rhombohedral ordered Cd0.4Zn0.6S0.2Se0.8 (R3m) was studied in HSE06 hybrid DFT, where its E_f equals -0.82 eV/atom.
Within DFT (PBEsol), tetragonal Sr2NiZnN (P4/mmm) is found to have an E_f of -0.38 eV/atom.
triclinic Cu2ZnGeTe3Se (P1) was studied in DFT (PBEsol), where its E_f equals -0.18 eV/atom.
Within DFT (PBEsol), tetragonal FeCo2PdN (P4/mmm) is found to have an E_f of -0.12 eV/atom.
Within WC, monoclinic TaNbWRu3 (Pm) (remark: doubtful: it includes the strain energy of another functional's geometry) is found to have an E_f of -0.17 eV/atom.
monoclinic ordered Mg0.5Cd0.5Se (P2_1/m) was studied in r2SCAN meta-GGA, where its E_f equals -0.99 eV/atom.
Within HSE06+D3(BJ), tetragonal Zr2GeAsTe2 (P-4m2) is found to have an E_f of -1.08 eV/atom.
cubic YCuPdIn (F-43m) was studied in r2SCAN meta-GGA, where its E_f equals -0.60 eV/atom.
Within r²SCAN+D3(BJ), Mg6ZrO8 (Fm-3m) is found to have an E_f of -3.04 eV/atom.
Within optB88-vdW, Hf2VSe4Te2 (P3m1) (remark: doubtful: it includes the strain energy of another functional's geometry) is found to have an E_f of -0.98 eV/atom.
Within TM, tetragonal HfPt2 (I4/mmm) is found to have an E_f of -0.99 eV/atom.
Hf2Ti2O (P-3m1) was studied in MACE-MPA-0 (machine-learned potential), where its E_f equals -0.98 eV/atom.
tetragonal V3Ag2 (I4/mmm) was studied in r2SCAN meta-GGA, where its E_f equals 0.16 eV/atom.
rhombohedral CoPdSi4 (R-3m) was studied in DFT (PBEsol), where its E_f equals -0.45 eV/atom.
hexagonal Mn6SiGe2 (P-62m) was studied in MACE-MPA-0 (machine-learned potential) (remark: doubtful: it relaxed to a cell whose proportions differ from the given one's by over 8%), where its E_f equals -0.20 eV/atom.
Within HSE06 hybrid DFT, tetragonal LiYSe2 (P4/mmm) is found to have an E_f of -1.84 eV/atom.